ZrGeTe [P4/nmm], (100) surface, 9.6 Å film; DFT-PBE; mean NN distance 2.846 Å; slab thickness d between the centres of the outermost atoms 8.120 Å; shortest nearest-neighbor distance 2.707 Å
MnP-type PtGe [Pnma], (100) surface, 11.6 Å film; DFT-PBE; mean NN distance 2.505 Å; slab thickness d between the centres of the outermost atoms 10.82 Å; shortest nearest-neighbor distance 2.463 Å
TaTiSi2 (tantalum titanium silicide) [Cmmm], (010) face, 11.1 Å slab; DFT (LDA); mean NN distance 2.550 Å; slab thickness d between the centres of the outermost atoms 8.927 Å; shortest nearest-neighbor distance 2.519 Å
chalcopyrite silver gallium ditelluride(110), 8.9 Å slab; DFT-PBEsol; mean NN distance 2.621 Å; slab thickness d between the centres of the outermost atoms 7.753 Å; shortest nearest-neighbor distance 2.522 Å